Computed values

1. FePt3B2 in Fmm2: GGA-PBE magnetic moment 0.4 μB per atom
2. CoCu₃Al₅ in P2/m, monoclinic: PW91 magnetic moment 0.1 μB per atom
3. CuCo₂Pd in P4mm, tetragonal: GGA-PBE magnetic moment 0.9 μB per atom
4. V3CrO8 in Cmmm: revPBE magnetic moment 0.4 μB per atom
5. W₂V₂Se₃Te₅ in P3m1, trigonal, ferromagnetically ordered: rev-vdW-DF2 magnetic moment 0.1 μB per atom
6. Cu₆FeGeS₈ in F4̄3m, cubic: GGA-PBE magnetic moment 0.2 μB per atom
7. Pb₂TiRuO₆ in Pmm2, orthorhombic: HSE06 hybrid DFT magnetic moment 0.2 μB per atom
8. FeCoPd in P3m1, +1% uniaxial strain along [0001]: AM05 magnetic moment 1.6 μB per atom
9. PrLuAgZn in P4mm, tetragonal: GGA-PBEsol (remark: doubtful) magnetic moment 0.6 μB per atom
10. CoAl₂ in P3̄m1, trigonal, ferromagnetically ordered: r2SCAN meta-GGA magnetic moment 0.3 μB per atom
11. Fe₂IrNi in P2/m, monoclinic: DFT-LDA (remark: not the ground state) magnetic moment 1.1 μB per atom
12. Cs3NiFeO4 in Cmcm: r2SCAN meta-GGA magnetic moment 0.3 μB per atom
13. spinel MnV₂O₄: optB86b-vdW+U magnetic moment 0.1 μB per atom; vs observed: saturation moment per atom = 0.3 μB (spinel, 4.2 K)
14. VPtSSe3 in P3m1, +4.5% shear strain between [1-100] and [0001]: HSE06 hybrid DFT magnetic moment 0.2 μB per atom
15. RuCoPtNi in Pmmm, orthorhombic: LAK (remark: not the ground state) magnetic moment 1.3 μB per atom
16. magnetite (Fe₃O₄), +2.4% biaxial strain in (001), no Poisson relaxation: GGA-PBE (remark: not the ground state; doubtful) magnetic moment 2.0 μB per atom; vs observed: unstrained Fe3O4 (inverse spinel, Fd-3m): saturation moment per atom = 0.57 μB (0 K, rounded value)
17. MnP-type FeAs, +1.5% biaxial strain in (100), no Poisson relaxation: GGA-PBEsol magnetic moment 0.0 μB per atom
18. CsVWO₆ in Imma, orthorhombic: PBE+U magnetic moment 0.0 μB per atom
19. Y₂RuMnO₆ in Fm3̄m, cubic: PBE+U magnetic moment 0.5 μB per atom
20. Hg2MnNiF10 in P21/c: r2SCAN meta-GGA magnetic moment 0.4 μB per atom
21. CrAu₄ in I4/m, tetragonal, using the TiAu₄ cell parameters: GGA-PBE magnetic moment 0.8 μB per atom
22. HfTiN₂ in P6̄m2, hexagonal, (101̄0) plane strained biaxially by -3%: r2SCAN meta-GGA magnetic moment 0.2 μB per atom
23. Mn2AlSb in P21: GGA-PBEsol magnetic moment 1.0 μB per atom
24. LaSbFe₂O₆ in R32, rhombohedral: GGA-PBEsol magnetic moment 0.6 μB per atom
25. DyTaO4 in P2/c: HSE03 magnetic moment 0.8 μB per atom
26. NbCoAs in Pnma, orthorhombic: GGA-PBE magnetic moment 0.0 μB per atom
27. MnClI, sheet: HSE06 hybrid DFT (remark: not the ground state) magnetic moment 1.7 μB per atom
28. FeCo₉ in Amm2, orthorhombic, -3% axial strain along [010] at fixed cross-section: GGA-PBE magnetic moment 1.7 μB per atom
29. NiPtF₆ in R3̄, rhombohedral: PBE+U magnetic moment 0.2 μB per atom; vs observed: saturation moment per atom = 0.136 μB (LiSbF6 type, 4.2 K, magnetization vs 1/H)
30. Hg2Ni2OF6 in Fd-3m: PBE+U magnetic moment 0.0 μB per atom
31. Ba2CrSi2O8 in Pba2: PBE+U magnetic moment 0.2 μB per atom
32. Fe₂Si₂O₇ in C2/c, monoclinic: r2SCAN meta-GGA magnetic moment 0.0 μB per atom